Computed values

Cd2ZnTe3 [Cc] by r2SCAN+rVV10 with independent particles and r2SCAN+rVV10's gap, at long wavelengths → IPA birefringence Δn(0) in the static limit 0.011, static refractive index in the independent-particle approximation 2.81
LuAgS$_2$ [Pnma, orthorhombic] by r2SCAN with independent particles and HSE06's gap, at long wavelengths → IPA birefringence Δn(0) in the static limit 0.082, static refractive index in the independent-particle approximation 2.51